First-principles data

WC gives a (0001) film of TiCo3 (about 8 Å thick, with Mn for the outermost Ti) a N(E) within ~0.2 eV of EF of 1.275 states/eV per atom, a spin polarisation in the vicinity of the Fermi level of -10.63 % and a maximum local spin moment of 2.001 μ_B.
HSE06 gives the (110) surface of GaGe2Bi in I-42d (10.6 Å film) a N(E) within ~0.2 eV of EF of 0.093 states/eV per atom.
PBEsol predicts that a (010) surface slab of IrBa3O6 (about 12 Å thick (on the ordered crystal's own axes), with S for the outermost O) has a N(E) within ~0.2 eV of EF of 0.386 states/eV per atom, a spin polarisation in the vicinity of the Fermi level of -84.42 % and a maximum local spin moment of 1.092 μ_B.
HISS gives the (100) face of RhSrGe3 in No. 107 (6.6 Å film) a N(E) within ~0.2 eV of EF of 0.349 states/eV per atom.